First-principles data

Mn on Mg's site in MgO (Fm-3m) (net spin 4 μB at charge +1 and 5 μB at charge 0) was studied in DD-r²SCAN, where its configuration coordinate displacement ΔQ for the +1/0 transition equals 1.67 amu^½ Å and its maximum atomic displacement between charge states +1 and 0 equals 0.19 angstrom.
Within DD-PBE0 on HSE06 geometries, interstitial Ir in alpha-Al2O3 (R-3c) (charge -2, spin 1/2, about C1 symmetry, nucleus: Ir with 4 Al at 2.21 to 2.53 Å and 4 O at 2.28 to 2.51 Å, part of the defect and with the most spin) (remark: a lower, rearranged state exists) is found to have a net unpaired spin inside the atomic Voronoi polyhedron of 0.679 electrons.
The band of the bend of CH bonded to two C and Ru (mixed with the C-C stretch of CH bonded to two C and Ru; the 5th highest in wavenumber of 7 such; 7 modes per cell) at the reacting site after the step RuCp2 → C10H9Ru* + H* (RuCp2 dissociates at a C-H bond of a ring) on Ir(111) with 0.25 ML of O in fcc hollows, (2×2) (1.0 nm² supercell) was studied in GGA-PBEsol (remark: such values missed their lab check in r2SCAN+rVV10; the product may have lower forms), where its harmonic vibrational frequency (intensity-weighted average) equals 1010 cm^-1.
As replacing Hf at the I_2 fault, (0001) plane, in Hf (P6₃/mmc) was studied in r²SCAN, where its d_min(As–X) at the site nearest the fault plane, X = any neighboring atom equals 3.071 angstrom, its nearest-neighbor distance of As far from the fault equals 3.077 angstrom and its relaxation volume far from the fault equals -10.0 Å³.
Within RPBE//rev-vdW-DF2, (CH3)3CNH2 adsorbed on Mo(110) precovered with 10.7 NH per nm² (1.12 nm² cell) (remark: the same calculation in rev-vdW-DF2 missed its lab check on clean surfaces) is found to have a surface binding energy of the adsorbate, E_b (negative if bound) of 0.45 eV and an E_ads − E_ads(clean surface), positive if weaker of 0.81 eV.
Within HSE06 ΔSCF on r²SCAN+rVV10 geometries, an O atom (in a molecule with no bond to the surface; bonded to C and Si; one of 4 alike) of intact adsorbed Si(OEt)4 on α-cristobalite SiO2(101) with 2.4 OSiMe3 and 2.4 OH per nm² (coverage 0.61 per nm²) (remark: not checked against measurements; one of several forms of this termination) is found to have a binding-energy shift ΔE_b of the O 1s photoelectron line from that of O bound to C and Si in gaseous tetraethyl orthosilicate (TEOS) of -0.33 eV.
A freestanding 1.75-nm-thick (100)-oriented thin film of Co1 Si1 (P2₁3) (32 atomic layers, both surfaces ending in Co/Si, truncated 0.87 Å above the next Co/Si layer, ordered top-side H adsorbate layer, 5.2 × 10¹⁴ atoms/cm²) was studied in r²SCAN (remark: not checked against measurements; magnetic here, unlike the bulk, perhaps spuriously), where its [E(slab + n H) − E(slab) − (n/2) E(H₂)]/n without ZPE equals -0.34 eV.
Ti substituting for Co at the coincidence interface of Si-terminated CoSi2(111) with Ru(0001) (one solute atom per 0.86 nm², matched at 7:13 surface cells, rotated by 5.2°, Ru strained by 2% and 2%) was studied in r²SCAN (remark: this method missed its lab check; an idealized interface, with no sites tried inside the Ru; the conductor would break within itself first), where its change in ideal work of separation per segregant atom, Rice-Wang thermodynamic model, segregant on the Ru fracture surface (negative if embrittling) equals 0.72 eV and its change in ideal work of separation per area, solute remaining on the Ru surface equals 0.13 J/m^2.
Within r²SCAN on HSE06 geometries, a Cr atom occupying a Zr lattice site in monoclinic ZrO₂ (charge -2, spin 2, about C1 symmetry, nucleus: Zr with 7 O at 2.05 to 2.32 Å, 3.52 Å from the atom with the most spin) is found to have a net unpaired spin inside the atomic Voronoi polyhedron of 0.011 electrons.
Within r²SCAN on HSE06 geometries, N on the O site next to a C atom occupying a N lattice site in sinoite (Si₂N₂O) (charge -1, spin 1/2, about C1 symmetry, nucleus: Si with 3 N at 1.62 to 1.76 Å and 1 C at 1.82 Å, 1.82 Å from the atom with the most spin) (remark: the isotropic part lacks core polarization) is found to have an isotropic ²⁹Si hyperfine parameter A_iso of 25.7 MHz and a ²⁹Si anisotropic hyperfine parameter b (with A∥ = a + 2b) of 0.79 MHz.
Within r²SCAN on HSE06 geometries, a missing Al atom next to a Ge atom occupying an Al lattice site in w-AlN (charge 0, spin 1, about C1 symmetry, nucleus: N with 3 Al at 1.87 to 1.88 Å, with the most spin) is found to have a ¹⁴N nuclear quadrupole coupling constant of 5.02 MHz and a net unpaired spin inside the atomic Voronoi polyhedron of 0.763 electrons.
GaSb (F-43m) with Si on 3.12% of the Ga sites (5.5×10²⁰ cm⁻³) (periodic array of neutral dopants, at the undoped r2SCAN+rVV10 lattice, no spin-orbit coupling) was studied in TASK on r²SCAN geometries (remark: the same calculation in HSE06 missed its lab check), where its increase in the optical gap ΔE_g,opt (undoped host, rigid bands, equal electron density) equals 0.606 eV, its m*_e,opt of the undoped host in the RBA at matched carrier density equals 0.176 mₑ and its unscreened plasmon energy of the undoped host at matched electron density in the rigid-band approximation (RBA) equals 2.08 eV.
Within r²SCAN-D4//rev-vdW-DF2, solid Ni(C8H16N3S2)2 (C8H16N3S2 has SMILES CCN(CC)C([S-])=NC(=S)N(C)C) (crystalline molecular solid, P21/c symmetry, primitive-cell Z = 2) (remark: the same calculation in rev-vdW-DF2 missed its lab check on differences between like compounds) is found to have a solid-to-gas enthalpy change at 298 K of 201.5 kJ/mol.
Within GGA-PBEsol, W at a Si site of the [001] Σ5 (310) symmetric tilt grain boundary in C1 (CaF2-type) CoSi₂ (0.89 nm² per solute atom) (remark: not checked against measurements; the fracture surfaces are metastable) is found to have a ΔW_sep per solute atom (Rice-Wang), solute at the most stable site of either fracture surface, negative for embrittlement of -1.29 eV.
RuCl₂(CO)₃ adsorbed on C₂H₅-precovered Ru(0001) with 3.9 C₂H₅ per nm² (1.02 nm² surface supercell) was studied in r²SCAN+rVV10//rev-vdW-DF2 (remark: the same calculation in rev-vdW-DF2 missed its lab check on clean surfaces; an adsorbed state may be short-lived; it may split as it lands), where its E_ads − E_ads(clean surface), positive if weaker equals 0.64 eV.
Within r²SCAN+rVV10, HfO₂ (polar orthorhombic Pca2₁) doped with Ca on 6.25% of the cation sublattice and charge-balanced by vacancies on 3.12% of O sites (ε = 0% (biaxial), (111) film, Hf₃₀Ca₂O₆₂ SQS supercell, uniform P reversal along the tetragonal-mediated path) (remark: not checked against measurements; the tetragonal structure is distorted) is found to have a ferroelectric switching barrier of 58.3 meV per formula unit, an end-point energy difference of the switching path (final minus initial) at fixed dopant arrangement of 42.7 meV per formula unit, a ferroelectric polarization P_s along c, half of the total reversal 2P_s of 44.7 μC/cm2 and a spontaneous polarization P_s perpendicular to the film plane of 25.9 μC/cm2.
Within HISS, tungsten on the silicon site near the Si₄O₅N₂/silicon(001) interface (1.4 Å from interface 2 in a-Si₄O₅N₂, coordinated by 1 N and 3 O) (remark: one site in one model; shallow levels aren't counted; includes a wider rearrangement of the stack; its rebonding leaves an atom further out short of a bond) is found to have a preferred charge state for a Fermi level at the Si valence-band edge of 1 e and a thermodynamically stable charge state for E_F at the Si CBM of -1 e.
A Cl atom (bonded to 3 Ta of the surface; one of 5 alike) of reacted Si2Cl6 (split into ClSi (on Ta), 5 × Cl (on Ta) and Si (on Ta)) on bare Ta(110) (coverage 0.81 per nm²) was studied in r²SCAN ΔSCF on r²SCAN+rVV10 geometries (remark: its lab check passed, but had no case like this; other products may be lower), where its Cl 2p3/2 binding energy (referenced to the Fermi level, calibrated to one measured line) equals 199.51 eV.
a C dangling bond (backed by three Si) with added F near the interface of SiO2 on 4H-SiC(11-20) (0.9 Å into the 4H-SiC from interface 2) was studied in r²SCAN (remark: one site in one model; shallow levels aren't counted; a lower structure may be missing; the passivant doesn't stay bonded at the defect; the defect moves or rebonds away from this site; its rebonding leaves an atom further out short of a bond; its depth differs with its charge), where its thermodynamically stable charge state with E_F at the 4H-SiC valence band maximum equals 0.00 e and its defect charge state with the Fermi level at the conduction band edge of 4H-SiC equals -2 e.
Within LAK on r²SCAN geometries, an O atom (bonded to 3 In and 1 Zn; 3.74 Å from the defect) at interstitial H (charge -1; as H on metal; nearest metals In at 1.9 Å, In at 1.9 Å, In at 3.1 Å, In at 3.3 Å and Zn at 3.4 Å) in non-crystalline In-Zn oxide of metal composition In:Zn = 5:1 (remark: such values missed their lab check; a learned potential made the glass; usually not the lowest form at this charge) is found to have an oxygen-17 quadrupolar coupling C_Q of 2.81 MHz.
A Hf atom occupying an Y lattice site next to an Al atom occupying an Y lattice site in bixbyite Y₂O₃ (charge 0, spin 1/2, on the Y site with 6 O at a mean 2.28 Å and the Y site with 6 O at a mean 2.28 Å, about C1 symmetry, nucleus: Y with 6 O at 2.26 to 2.35 Å, 3.8 Å from the atom with the most spin) was studied in HSE (remark: hardly checked against measurements for such a metal; the orbital term is left out, and may be large; the isotropic part lacks core polarization), where its isotropic part of the ⁸⁹Y hyperfine tensor equals -20.9 MHz and its anisotropic ⁸⁹Y hyperfine parameter b (A∥ = a + 2b) equals -2.59 MHz.
Within HSE06 on r²SCAN geometries, the nearest metal to an H on metal at an O vacancy holding two H (charge 0) in amorphous InGaZnO4 of low density (4.75 g/cm³) (remark: such values missed their lab check, which had only other elements; a learned potential made the glass; some sites include a lasting rearrangement of the glass) is found to have a mean magnitude of the ¹¹⁵In quadrupolar coupling constant C_Q over 6 sites where that atom is In of 295 MHz, a smallest ¹¹⁵In NMR quadrupolar coupling magnitude C_Q among 6 sites where the atom in question is indium of 96 MHz, a magnitude of the ¹¹⁵In NQCC C_Q, highest of 6 In-occupied sites of 499 MHz and a standard deviation (1σ) of the magnitude of the ¹¹⁵In quadrupolar coupling constant C_Q over 6 In sites of 162 MHz.
Within ωB97M-V//r²SCAN+rVV10, the reaction O-H* + WF6 → O-WF5* + HF (first ligand exchange) on hydroxylated β-Ga₂O₃(010) with 5.8 terminal and 5.8 bridging OH/nm² (surface cell area 1.37 nm²) (remark: r2SCAN+rVV10 missed its lab check on barriers; a higher saddle may lie on the way; a lower path may exist) is found to have an E_TS − E(separated reactants) of -0.41 eV, an E_a,rev (from an intermediate) of 0.77 eV and an overall energy barrier including desorption (largest rise from any state to a later one) of 0.68 eV.
Within GGA-PBEsol, the InP(110)-supported Al_6 cluster (bare support) (putative global minimum, unreacted with the surface) (remark: the same calculation in r2SCAN+rVV10 missed its lab check; may include a change of the surface itself; the intact adatom is only metastable; rests on an intact structure that is metastable against reacting with the surface; the flat form isn't level) is found to have a cluster binding energy per atom vs. separated adatoms on the surface (positive = bound) of 0.51 eV and a reaction energy for cluster(N) → cluster(N−1) + isolated adatom, all adsorbed of 0.85 eV.